* Pt1 S1 Se1, isolated sheet: LDA (remark: doubtful: it includes the strain energy of another functional's geometry) formation enthalpy -0.37 eV/atom
* Al1 B1 Ga1 P4 Sc1 [Pm, No. 6], 1/1 SL: PBE mean atomic volume 19.2 Å^3/atom
* Ni1 V2 [Fm-3m, No. 225]: RPBE electronic density of states near the Fermi level (within about 0.4 eV) 1.716 states/eV per atom
* Al1 In3 N1 P1 Sb2 [Pmm2, No. 25], 1/1 SL: PBEsol formation enthalpy 0.00 eV/atom